DFT results

1. Ga2Fe in Pmmm: PET-OMat-S (machine-learned potential) shear modulus (Hill average) 60.56 GPa, Young's modulus (Hill average) 154.1 GPa, highest zone-centre vibration of the computed cell 312.0 cm⁻¹, Poisson's ratio (Hill average) 0.272, longitudinal speed of sound in a polycrystal 5.283 km/s, transverse speed of sound in a polycrystal 2.955 km/s